Within rev-vdW-DF2, the reaction Al(dmap)Cl2* → AlCl2* + dmap* on Al/Cu-terminated η2-CuAl(001) (axes b < c < a) (dmap: 1-dimethylamino-2-propoxide) (remark: the surface itself rearranges; DFT didn't follow the whole path) is found to have a stretched Al-O bond length in the TS geometry (bond breaking) of 2.82 Å, an abs(ν<sub>imag</sub>) at the TS, rigid slab of 98 cm-1, a net Bader charge of the adsorbate at the transition state of -0.86 e and a ΔZPE‡ (forward) of -0.05 eV.

Within rev-vdW-DF2, the reaction Al(hfac)I2* → AlI2* + hfac* on Al/Cu-terminated θ-CuAl2(101) (hfac: hexafluoroacetylacetonate) (remark: DFT didn't follow the whole path) is found to have a stretched Al-O bond length in the TS geometry (bond breaking) of 2.77 Å, an abs(ν<sub>imag</sub>) at the TS, rigid slab of 34 cm-1, a net Bader charge of the adsorbate at the transition state of -1.50 e and a ΔZPE‡ (forward) of -0.04 eV.